Crystal; System; Functional; Remark; Mean bond length of Te to its host neighbors in the third layer, inter-row site [angstrom]; Mean nearest-neighbour Te–host distance in the third atomic layer, below a dimer row [angstrom]; Average Te–host bond length, fourth atomic layer, between dimer rows [angstrom]
adsorbate-free Si(001)-(2×1) strained biaxially by +1.5% in the surface plane; neutral Te atom on Si's site, 2.44 nm² surface cell; r2SCAN+rVV10; its electronic state is in doubt; 2.69; 2.61; 2.68